We ran DFT (r2SCAN) on tetragonal Tl₂₄PbHg₇Br₄₀ (100) [I4̄m2] (remark: perhaps lowered by a distortion) and found that its surface energy σ is 0.12 J/m².

We ran DFT (r2SCAN) on orthorhombic Ni₅Cu₇ (201) [Cmmm] and found that its WF is 4.91 eV.

We ran r²SCAN+U on monoclinic Ca₂NiWO₆ (113̄) [P2₁/c] and found that its surface energy σ is 1.26 J/m².

We ran DFT-PBEsol on hexagonal Fe₃GaSi₂ [P6/mmm] and found that its density ρ is 6.23 g/cm³, its energy above the lowest-energy combination of other phases is 109 meV/atom and its DOS at E_F is 0.53 per eV per atom.

We ran DFT (r2SCAN) on V_{N}⁰ in monoclinic NaHf₃N₄ [C2/m] (N-rich) and found that its formation energy E_f is 4.23 eV.

When monoclinic YZr₄N₄ (101) [C2/m] is calculated with r²SCAN+rVV10, the surface energy σ is 1.71 J/m².

When hexagonal MoGe₂ (101̄0) [P6₂22] is calculated with DFT (r2SCAN), the WF is 4.30 eV.

We ran DFT (r2SCAN) on triclinic LiAg₅Cd₄ (021̄) [P1̄] and found that its surface energy σ is 0.75 J/m².

We ran the study of adsorption in HSE06+D4 (starting from r²SCAN+rVV10's structures) on tetragonal BiIn₃Te₂ (110) [I4/mmm] and found that its adsorption energy E_ads of CO calculated using HSE06 with the D4 dispersion correction is -0.14 eV.

When BaSnO3 [R-3] is calculated with hybrid DFT (HSE06), the enthalpy of formation is -2.17 eV per atom.

We ran DFT (r2SCAN) on NaCu4Sb2 [R-3m] and found that its average volume per atom is 18.8 A^3/atom.

We ran DFT (r2SCAN) on orthorhombic Ba₂WO₅ (001) [Pnma] and found that its E_vac − E_VBM is 3.92 eV.